According to DFT-HSE06, a neutral Ba-on-Li antisite in NaLiBa2H6 [P4/mmm] (40-atom cell, from the pure elements) (remark: doubtful: it includes the strain energy of another functional's geometry) has a formation energy of 3.4 eV.
According to MACE-MPA-0 (machine-learned potential), a neutral Br self-interstitial (Br_i) in Al2Te2ClBr [Cm] (36-atom cell, μi = μi(pure element)) (remark: doubtful: it includes the strain energy of another functional's geometry) has a formation energy of 0.5 eV.
According to DFT (LDA), a neutral Hf vacancy in In2HfSe3 [P21/m] (48-atom cell, from the pure elements) (remark: doubtful: it includes the strain energy of another functional's geometry) has a formation energy of 4.2 eV.
According to DFT-r2SCAN, neutral Co on the Al site (Co_Al) (site 1 of 7) in CoAl3 intermetallic [P-1] (32-atom simulation cell, Co-rich chemical potentials) has a formation energy of 0.5 eV.
At the DFT-HSE06 level, the neutral Ti vacancy (V_Ti) (14-fold site) in Ti7Al6 intermetallic [R-3m] (52-atom simulation cell, Ti-rich chemical potentials) (remark: doubtful: it includes the strain energy of another functional's geometry) shows a formation energy of 2.3 eV.
According to PBEsol+D3(BJ), a neutral In-on-As antisite (site 2 of 2) in InAl4As2Sb3 [Cm] (30-atom cell, from the pure elements) (remark: doubtful: it includes the strain energy of another functional's geometry) has a formation energy of 2.8 eV.
At the DFT-r2SCAN level, the neutral Br vacancy (V_Br) in SbSBr [C2/m] (36-atom cell, μi = μi(pure element)) (remark: doubtful: it includes the strain energy of another functional's geometry) shows a formation energy of 2.3 eV.
At the PET-MAD-S 1.6 (machine-learned potential) level, neutral Pb on the Ca site (Pb_Ca) in strontium calcium lead sulfide Sr2CaPbS4 [P2/m] (32-atom cell, μi = μi(pure element)) shows a formation energy of 3.5 eV.
According to PET-OMat-S (machine-learned potential), a neutral Se self-interstitial (Se_i) in hafnium zirconium selenide HfZr4Se10 [C2/m] (30-atom cell, μi = μi(pure element)) (remark: doubtful: it includes the strain energy of another functional's geometry) has a formation energy of 1.6 eV.
According to DFT-HSE06, the neutral Pt vacancy (V_Pt) in Mo6PtAg intermetallic [Pm-3] (32-atom cell, μi = μi(pure element)) (remark: doubtful: it includes the strain energy of another functional's geometry) has a formation energy of 4.0 eV.
At the BEEF-vdW level, a neutral Ta-on-W antisite (8-fold site) in TaW2Mo4 [I4mm] (35-atom cell, from the pure elements) (remark: doubtful: it includes the strain energy of another functional's geometry) shows a formation energy of -0.4 eV.
According to DFT-r2SCAN, the neutral Te vacancy (V_Te) (site 3 of 4) in W3NbSe4Te4 [P3m1] (36-atom cell, μi = μi(pure element)) (remark: doubtful: it includes the strain energy of another functional's geometry) has a formation energy of 1.6 eV.
At the DFT-r2SCAN level, a neutral Ir vacancy (site 3 of 3) in La4Ir3Cu [Pmm2] (32-atom cell, from the pure elements) shows a formation energy of 1.5 eV.
At the optB86b-vdW level, the neutral Pb vacancy (V_Pb) (next to 5 Se and 1 Te) in CdPb5Se3Te3 [P1] (24-atom cell, μi = μi(pure element)) (remark: doubtful: it includes the strain energy of another functional's geometry) shows a formation energy of 2.1 eV.
According to MACE-MPA-0 (machine-learned potential), the neutral Pt vacancy (V_Pt) (site 2 of 4) in WPt9In2 intermetallic [P4/mmm] (24-atom cell, μi = μi(pure element)) has a formation energy of 0.8 eV.
According to DFT-PBEsol, the neutral As vacancy (V_As) in calcium yttrium nickel arsenide CaYNi2As2 [P-3m1] (24-atom cell, μi = μi(pure element)) has a formation energy of 4.1 eV.